Simulation summary

BaCa (space group P63/mmc) / r2SCAN meta-GGA / volume per atom 52.7 Å^3/atom